Calculated properties

1. gas-phase oxidative addition Ir(EtCp)(CO) + CH3CH2I → Ir(C2H5)(EtCp)I(CO): ωB97X-D3(BJ) q(Ir) (Hirshfeld, reactant 1) 0.02 e, bond distance d(C–I) (reactant 2, reacting bond) 2.13 angstrom, second-reactant Mayer bond order for the C–I bond that undergoes reaction 1.03, reaction-site C charge in the second reactant from Hirshfeld population analysis -0.08 e
2. the gas-phase oxidative addition Ir(CH2CHCH2)(CO)3 + CH3OH → IrH(CH2CHCH2)(CH3O)(CO)3: ωB97X-D3(BJ) q(Ir) (Hirshfeld, reactant 1) 0.07 e, bond distance d(O–H) (reactant 2, reacting bond) 0.96 angstrom, second-reactant Mayer bond order for the O–H bond that undergoes reaction 0.98, q(O) (Hirshfeld, second reactant) -0.26 e